{"compound": "Fe2Y4In3", "space_group": "No. 10", "method": "PBEsol", "incompressibility [GPa]": 67}
{"compound": "UPd2Ga2", "space_group": "I4/mmm", "method": "MACE-MPA-0 (machine-learned potential)", "incompressibility [GPa]": 98}
{"compound": "SnPb6O8", "space_group": "No. 225", "method": "PBEsol", "incompressibility [GPa]": 95}
{"compound": "Zn3Mg3Se5Te", "space_group": "No. 156", "method": "PBEsol", "incompressibility [GPa]": 53}
{"compound": "ordered Hf0.5Ti0.5PdGe2", "space_group": "No. 99", "method": "r²SCAN", "incompressibility [GPa]": 130}
{"compound": "mu-phase Ni7Ta6", "method": "PBEsol", "incompressibility [GPa]": 238}
{"compound": "BeCd3SeTe3", "space_group": "Amm2", "method": "PET-MAD-S 1.6 (machine-learned potential)", "incompressibility [GPa]": 44}
{"compound": "InCuIrTi", "space_group": "No. 216", "method": "r²SCAN", "incompressibility [GPa]": 177}
{"compound": "ordered RbMg0.5Cd0.5F3", "space_group": "No. 225", "method": "vdW-DF-cx", "incompressibility [GPa]": 62}
{"compound": "Mg2Au3Ag4", "space_group": "C2/m", "method": "EAM (force field)", "incompressibility [GPa]": 97}
{"compound": "CrFe3", "space_group": "Pm-3m", "method": "PBEsol", "remark": "doubtful", "incompressibility [GPa]": 228}
{"compound": "fluorite-type PdH2", "method": "HISS", "incompressibility [GPa]": 172}
{"compound": "SrMgAg2In2", "space_group": "P-3m1", "method": "HSE06", "incompressibility [GPa]": 45}
{"compound": "TaZr4W5", "space_group": "P4/mmm", "method": "PBEsol", "incompressibility [GPa]": 188}
{"compound": "In3AuCu", "space_group": "No. 10", "method": "MACE-MPA-0 (machine-learned potential)", "incompressibility [GPa]": 52}
{"compound": "MoSc6O12", "space_group": "No. 148", "method": "r²SCAN", "incompressibility [GPa]": 179}
{"compound": "HfCrNb2C4", "space_group": "C2/m", "method": "MACE-MPA-0 (machine-learned potential)", "incompressibility [GPa]": 268}
{"compound": "ordered Hf0.5Zr0.5TiFeRu", "space_group": "No. 115", "method": "SevenNet-l3i5 (machine-learned potential)", "incompressibility [GPa]": 187}
{"compound": "IrCr8", "space_group": "No. 139", "method": "PET-OMat-S (machine-learned potential)", "incompressibility [GPa]": 220}
{"compound": "ordered Sr2InCu3Sn1.5Ge2.5", "space_group": "No. 42", "method": "PET-MAD-S 1.6 (machine-learned potential)", "incompressibility [GPa]": 69}
{"compound": "PtCr8", "space_group": "No. 139", "system": "on the lattice of V8Pt", "method": "SevenNet-l3i5 (machine-learned potential)", "incompressibility [GPa]": 116}
{"compound": "CdTeSe2", "space_group": "No. 12", "method": "r2SCAN+D3(BJ)", "incompressibility [GPa]": 54}
{"compound": "PbGeAs2O8", "space_group": "No. 12", "system": "on the lattice of BaGeAs2O8", "method": "PBEsol", "incompressibility [GPa]": 56}
{"compound": "Mg2NaAlSe4", "space_group": "I-42m", "system": "on the lattice of Mg2AgAlSe4", "method": "MACE-MPA-0+D3(BJ) (machine-learned potential)", "incompressibility [GPa]": 52}
{"compound": "Ga2Y6N", "space_group": "No. 225", "method": "MACE-MPA-0 (machine-learned potential)", "incompressibility [GPa]": 66}
{"compound": "Au2CuAlTe4", "space_group": "Aem2", "method": "PET-OMat-S (machine-learned potential)", "incompressibility [GPa]": 52}
{"compound": "NiAgAs", "space_group": "F-43m", "method": "r²SCAN", "incompressibility [GPa]": 120}
{"compound": "ordered AgAlS0.5Te1.5", "space_group": "No. 7", "system": "P1 order with 42% unlike pairs", "method": "PET-OMat-S (machine-learned potential)", "incompressibility [GPa]": 43}
{"compound": "PdCo6Sn4", "space_group": "P3m1", "method": "PET-OMat-S (machine-learned potential)", "incompressibility [GPa]": 105}
{"compound": "ordered Ge0.5Sn0.5Te", "space_group": "No. 123", "method": "PBEsol", "incompressibility [GPa]": 51}
{"compound": "Rh3Ta", "space_group": "No. 194", "system": "on the lattice of TaCo3", "method": "SevenNet-0 (machine-learned potential)", "incompressibility [GPa]": 1265}
{"compound": "Ir4In3Sn3", "space_group": "P2/m", "method": "PBEsol", "incompressibility [GPa]": 151}